DFT results

rhombohedral NaLuO$_2$ [R$\bar{3}$m, rhombohedral] by an optimally tuned hybrid (PBE-based) → tuned share of exact exchange at short range 29.0 %, spread of the Wannier function that it's tuned on 1.14 Å²
monoclinic silver carbonate by an optimally tuned hybrid (PBE-based) → tuned share of exact exchange at short range 37.6 %, spread of the Wannier function that it's tuned on 1.08 Å²
orthorhombic Zn(C$_2$H$_5$N$_5$)(CO$_3$) [Pna2$_1$, orthorhombic] by an optimally tuned hybrid (PBE-based) → tuned share of exact exchange at short range 38.6 %, spread of the Wannier function that it's tuned on 4.66 Å²
monoclinic Sr$_2$Pb$_3$O$_8$ [C2/m, monoclinic] by an optimally tuned hybrid (PBE-based) → tuned share of exact exchange at short range 19.4 %, spread of the Wannier function that it's tuned on 1.07 Å²
chalcopyrite magnesium germanium phosphide by an optimally tuned hybrid (PBE-based) → tuned share of exact exchange at short range 23.1 %, spread of the Wannier function that it's tuned on 3.07 Å²
orthorhombic barium tetratitanate [Pmmn, orthorhombic] by an optimally tuned hybrid (PBE-based) → tuned share of exact exchange at short range 22.7 %, spread of the Wannier function that it's tuned on 1.18 Å²
orthorhombic AgCdAlTe$_3$ [C222, orthorhombic] by an optimally tuned hybrid (PBE-based) → tuned share of exact exchange at short range 35.1 %, spread of the Wannier function that it's tuned on 3.03 Å²
monoclinic Ga$_8$O$_5$(BO$_4$)(BO$_3$)$_3$ [Cm, monoclinic] by an optimally tuned hybrid (PBE-based) → tuned share of exact exchange at short range 33.6 %, spread of the Wannier function that it's tuned on 0.89 Å²
defect chalcopyrite zinc gallium telluride by an optimally tuned hybrid (PBE-based) → tuned share of exact exchange at short range 30.3 %, spread of the Wannier function that it's tuned on 3.20 Å²
Cu2GaBS4 [I-4] by an optimally tuned hybrid (PBE-based) → tuned share of exact exchange at short range 24.4 %, spread of the Wannier function that it's tuned on 3.79 Å²
orthorhombic Sr$_5$Al$_6$O$_{14}$ [Cmc2$_1$, orthorhombic] by an optimally tuned hybrid (PBE-based) → tuned share of exact exchange at short range 31.6 %, spread of the Wannier function that it's tuned on 1.12 Å²
PbNb2O6 [C2/c] by an optimally tuned hybrid (PBE-based) → tuned share of exact exchange at short range 20.2 %, spread of the Wannier function that it's tuned on 1.21 Å²
trigonal Na$_2$GeTeO$_6$ [P$\bar{3}$1c, trigonal] by an optimally tuned hybrid (PBE-based) → tuned share of exact exchange at short range 30.1 %, spread of the Wannier function that it's tuned on 2.63 Å²
A-lanthanum oxide by an optimally tuned hybrid (PBE-based) → tuned share of exact exchange at short range 22.2 %, spread of the Wannier function that it's tuned on 1.59 Å²
brownmillerite-type Sr$_2$In$_2$O$_5$ by an optimally tuned hybrid (PBE-based) → tuned share of exact exchange at short range 24.6 %, spread of the Wannier function that it's tuned on 1.26 Å²
monoclinic Be$_2$Ge$_2$Sb$_3$P [C2, monoclinic] by an optimally tuned hybrid (PBE-based) → tuned share of exact exchange at short range 23.1 %, spread of the Wannier function that it's tuned on 4.25 Å²
monoclinic LuYO$_2$(O$_2$) [Cm, monoclinic] by an optimally tuned hybrid (PBE-based) → tuned share of exact exchange at short range 34.0 %, spread of the Wannier function that it's tuned on 1.97 Å²
Rb2Zn3O4 [C2/c] by an optimally tuned hybrid (PBE-based) → tuned share of exact exchange at short range 25.5 %, spread of the Wannier function that it's tuned on 1.55 Å²
orthorhombic Cu$_2$CdSiTe$_2$Se$_2$ [Fmm2, orthorhombic] by an optimally tuned hybrid (PBE-based) → tuned share of exact exchange at short range 31.6 %, spread of the Wannier function that it's tuned on 3.08 Å²
enargite-type copper thiophosphate by an optimally tuned hybrid (PBE-based) → tuned share of exact exchange at short range 24.3 %, spread of the Wannier function that it's tuned on 3.50 Å²
rhombohedral Mg$_2$GaSbO$_6$ [R3, rhombohedral] by an optimally tuned hybrid (PBE-based) → tuned share of exact exchange at short range 28.1 %, spread of the Wannier function that it's tuned on 0.89 Å²
monoclinic AsSe$_2$ [C2, monoclinic] by an optimally tuned hybrid (PBE-based) → tuned share of exact exchange at short range 28.8 %, spread of the Wannier function that it's tuned on 2.38 Å²
tetragonal zinc antimonite [P4$_2$/mbc, tetragonal] by an optimally tuned hybrid (PBE-based) → tuned share of exact exchange at short range 23.8 %, spread of the Wannier function that it's tuned on 1.13 Å²
zircon-type NbBO$_4$ by an optimally tuned hybrid (PBE-based) → tuned share of exact exchange at short range 24.6 %, spread of the Wannier function that it's tuned on 1.05 Å²
BaSF [C2/m] by an optimally tuned hybrid (PBE-based) → tuned share of exact exchange at short range 37.1 %, spread of the Wannier function that it's tuned on 4.17 Å²
BaSi4O9 [P-6c2] by an optimally tuned hybrid (PBE-based) → tuned share of exact exchange at short range 35.7 %, spread of the Wannier function that it's tuned on 0.83 Å²
tetragonal ZnIn$_2$SnP$_4$ [I$\bar{4}$2m, tetragonal] by an optimally tuned hybrid (PBE-based) → tuned share of exact exchange at short range 21.8 %, spread of the Wannier function that it's tuned on 3.44 Å²
CuAl3As2Se2 [P-4m2] by an optimally tuned hybrid (PBE-based) → tuned share of exact exchange at short range 28.0 %, spread of the Wannier function that it's tuned on 0.65 Å²
stannite-type CuZn$_2$InSe$_4$ by an optimally tuned hybrid (PBE-based) → tuned share of exact exchange at short range 32.4 %, spread of the Wannier function that it's tuned on 2.74 Å²
Cd2Sb2O7 [Fd-3m] by an optimally tuned hybrid (PBE-based) → tuned share of exact exchange at short range 23.3 %, spread of the Wannier function that it's tuned on 1.13 Å²
PbSb2O6-type strontium metaantimonate [P$\bar{3}$1m, trigonal] by an optimally tuned hybrid (PBE-based) → tuned share of exact exchange at short range 26.4 %, spread of the Wannier function that it's tuned on 0.91 Å²
monoclinic BaWN$_3$ [P2$_1$/c, monoclinic] by an optimally tuned hybrid (PBE-based) → tuned share of exact exchange at short range 13.7 %, spread of the Wannier function that it's tuned on 2.47 Å²